{"formula": "surface of amorphous InGaZnO4, initially clean, on which O atoms at an areal density of 7.7 nm⁻² have each been replaced with 2 Cl", "case": "reaction O(surface) + Cl2(g) → 2 Cl(surface) + 1/2 O2(g), 1.16 nm² cell", "xc": "rev-vdW-DF2//r2SCAN+rVV10", "remark": "not checked against measurements; a rebuilt layer, which a real surface needn't reach; one patch of a glass that a learned potential made", "mean reaction energy between zero coverage and this coverage [eV]": -0.99}
{"formula": "dissociation of adsorbed COOH into CO2* and H* on Si-terminated TaSi2(10-12)", "xc": "rev-vdW-DF2", "remark": "this method missed its lab check", "activation energy from the adsorbed reactant [eV]": 0.73}
{"formula": "solid HfO2", "sg": "P21/c", "case": "etch reaction HfO2(s) + 4 CH3SH(g) → Hf(SCH3)4(g) + 2 H2O(g)", "xc": "rev-vdW-DF2//r2SCAN+rVV10", "remark": "only r2SCAN+rVV10 has a lab check's verdict", "overall reaction energy, normalised to the number of atoms removed [eV]": 3.31}
{"formula": "Mo", "sg": "Im-3m, cubic", "case": "step along [010] on the (100) surface, unreconstructed, one layer high, from the vicinal (901) surface with terraces 14.1 Å wide", "xc": "DFT (PBEsol)", "remark": "the same calculation in r2SCAN+rVV10 missed its lab check; not converged with the slab's thickness or the k-mesh", "step energy per repeat unit along the edge [meV]": 20, "step energy per unit length [meV/Å]": 6.4}
{"formula": "gaseous Nb(NtBu)Cl2", "case": "name: (tert-butylimido)dichloroniobium", "xc": "r2SCAN-D4//ωB97X-D3(BJ)", "remark": "not checked against measurements; a ground state's spin is unsure", "electron affinity (adiabatic) [eV]": 1.57, "anion vertical electron detachment energy (VEDE) [eV]": 1.82}
{"formula": "defect complex of an O vacancy and 2 N substituted for 2 adjoining O in the vicinity of the a-SiO2–a-InGaZnO4 interface (structural model 2)", "case": "1.2 Å into the amorphous InGaZnO4 from interface 1", "xc": "HISS", "remark": "one site in one model; the defect moves or rebonds away from this site; a nearby site is lower; a lower structure may be missing; includes a wider rearrangement of the stack; not checked against measurements", "ΔE_pass vs. gas-phase N2 and O2 molecules, negative if exothermic, EF at the mid-gap of a-InGaZnO4 [eV]": 8.89}
{"formula": "bond scission of adsorbed CH3C(C)OH that gives CH2C(C)OH* and H* on rhodium (211)", "xc": "harmonic transition-state theory on rev-vdW-DF2", "remark": "this method missed its lab check on barriers", "lg(k_fwd/s⁻¹) at 200 °C": 9.6, "lg(k_fwd/s⁻¹) at 300 °C": 10.1, "lg(k_fwd/s⁻¹) at 400 °C": 10.4, "log10 of the reverse rate coefficient in s⁻¹ per surface site at 300 °C, for unit coverages of the reacting species": 7.0}
{"formula": "perovskite compound SrTiO3", "case": "(110) film clamped to the lattice of CaRuO3, space group Imm2, pseudocubic axes a ≤ b", "xc": "DFT (PBEsol)", "remark": "not checked against measurements; functionals disagree on whether it's polar; omits the quantum motion that keeps real SrTiO3 non-polar", "mean polar off-centring of titanium along the a axis [Å]": 0.035, "average polar displacement of Ti along b [Å]": 0.035, "average polar displacement of Ti along c [Å]": 0.000}
{"formula": "the aqueous cleavage of the Si-O bond of Si(OSi(OH)3)2(OH)-OSi(OH)3 (a cluster model of SiO2) by F⁻", "case": "3 further explicit waters, etchant at 1 mol/L, associative path", "xc": "ωB97M-V/C-PCM//B3LYP-D4", "remark": "this method missed its lab check", "Gibbs energy of activation at 25 °C taken as the largest increase from the reactants or any preceding minimum [kJ mol⁻¹]": 57.6, "log10 k (Eyring, per bond, k in s⁻¹, 25 °C, 1 M etchant)": 2.7}
{"formula": "Y–Ce co-doped polar o-phase Hf0.5Zr0.5O2 (Pca2_1) with Y on 6.25% and Ce on 3.12% of cation sites, compensated by vacancies on 1.56% of O sites", "case": "stress-free, one quasi-random Zr15Hf14Y2CeO63 cell, uniform polarization reversal with the polar and spacer layers swapping roles", "xc": "DFT-LDA", "remark": "the same calculation in r2SCAN+rVV10 missed its lab check; real films switch at far lower fields", "forward-switching intrinsic Ec, from the steepest gradient of the energy–polarization path [MV/cm]": 9.2, "Ec (intrinsic, max. path slope, backward) [MV/cm]": 6.5}
{"formula": "a-SiO2 with an OH site density of 4.1 sites/nm²", "case": "reaction O-H* + Ru(dmpd)2 → O-Ru(dmpd)* + Hdmpd (Ru(dmpd)2 = bis(2,4-dimethylpentadienyl)ruthenium) at a full inhibitor layer of (dimethylamino)trimethylsilane (bound by SiMe3(NMe2) + H* → SiC3H9* + C2H7N; 2.8 per nm²), less one molecule per cell,, 1.45 nm² cell", "xc": "ωB97M-V//r2SCAN+rVV10", "remark": "not checked against measurements; one patch of a glass that a learned potential made; the slab has a lower form", "saddle-point energy relative to the isolated reactants [eV]": 0.49, "reaction barrier from the adsorbed state [eV]": 1.34, "inhibitor-induced shift in transition-state energy (inhibited minus uninhibited surface, each at its best site) [eV]": 0.36, "adsorbed-product state energy with respect to the isolated reactants [eV]": 0.12, "E(separated products) − E(separated reactants) [eV]": 0.79}
{"formula": "(32-51) twin boundary in Mg-type Hf", "xc": "RPBE", "remark": "the same calculation in r2SCAN missed its lab check", "grain boundary formation energy [J/m2]": 0.817}